Calculated properties

monoclinic Au₂AgNiBa₈ in P2/m; DFT-r2SCAN (remark: metallic, and in good metals electrons carry most of the heat); B/G 2.36; speed of longitudinal sound waves 2.30 km/s; v_t 1.19 km/s; average speed of sound 1.34 km/s; Θ_D 109 K; minimal lattice thermal conductivity (k_min) 0.20 W/(m·K)
monoclinic CuCeNaCl₆ in C2/c; r²SCAN+rVV10; density of states at the Fermi level 1.02 per eV per atom